## rhombohedral Ge4SF6 (R3)
SevenNet-l3i5+D3(BJ) (machine-learned potential) results
remark: without LO-TO splitting
highest optical phonon frequency at Γ: 460 cm⁻¹

## 3R-Lu2CCl2
HSE06+D3(BJ) results
remark: without LO-TO splitting
highest optical phonon frequency at Γ: 572 cm⁻¹

## rhombohedral ordered Mg0.5Zn0.5Se (R3m), at 3 GPa
PBEsol results
remark: without LO-TO splitting
highest optical phonon frequency at Γ: 318 cm⁻¹

## monoclinic ordered ZnYCuAs1.5P0.5 (Cm), -1% biaxial strain in the (001) plane
PBEsol results
remark: without LO-TO splitting
highest optical phonon frequency at Γ: 295 cm⁻¹